Calculated properties

## orthorhombic TaAu₃Se₂Te₂ in Cmm2
r2SCAN results
E_f: -0.3 eV/atom

## orthorhombic InAgSb in Fmmm
vdW-DF-C09 results
E_f: 0.1 eV/atom

## tetragonal In₃MgSr in I-4m2
rSCAN results
remark: doubtful: it includes the strain energy of another functional's geometry
E_f: -0.4 eV/atom

## orthorhombic CrMn₂Mo₆W₃ in Imm2
MACE-MPA-0 (machine-learned potential) results
E_f: 0.1 eV/atom

## MgIn2ZrN4 in I-42m
r²SCAN+D3(BJ)-ATM results
E_f: -0.8 eV/atom

## orthorhombic Al₂GaInP₄ in Amm2
r2SCAN results
E_f: -0.6 eV/atom

## orthorhombic Ti₂Hf₂CN in Cmmm
r2SCAN results
E_f: -1.1 eV/atom

## trigonal GeTiS₂Se₂ in P3m1
r²SCAN+rVV10 results
E_f: -0.8 eV/atom

## orthorhombic AgNa₂RbO₂ in Pnnm
MACE-MPA-0 (machine-learned potential) results
E_f: -1.1 eV/atom

## rhombohedral GaTi₆O in R-3
rev-vdW-DF2 results
remark: doubtful: it includes the strain energy of another functional's geometry
E_f: -0.9 eV/atom

## trigonal SnPb₅Se₆ in P-3m1
HSE06 results
E_f: -0.6 eV/atom

## trigonal Al₄GaInN₆ in P3m1
PBEsol results
E_f: -1.0 eV/atom

## monoclinic MoTiC in Cm
OFR2 results
remark: doubtful: it includes the strain energy of another functional's geometry
E_f: -0.6 eV/atom

## Ga3AlPAs3 in Amm2
rSCAN results
remark: doubtful: it includes the strain energy of another functional's geometry
E_f: -0.5 eV/atom

## monoclinic ZnCdCaO₃ in P2₁/m
PBEsol results
E_f: -1.8 eV/atom

## orthorhombic Ga₃AlRh₄Y₂ in Amm2
PET-MAD-S 1.6 (machine-learned potential) results
E_f: -0.9 eV/atom